First-principles data

bare Co(0001), surface Co atom (bonded to 9 Co, and to O and C of the adsorbate; level with the adsorbate-free surface's top heavy atom; one of 2 alike) beside the adsorbed product of the step Mo(CO)6 → Mo(CO)5* + CO*, coverage 1.19 per nm² / RPBE ΔSCF on r2SCAN+rVV10 geometries (remark: its lab check passed, but had no case like this; the product may have lower forms; about the mean of a spin-split line) / cobalt 2p3/2 core-electron binding energy shift (ΔCEBE) from the same level in the substrate: -0.08 eV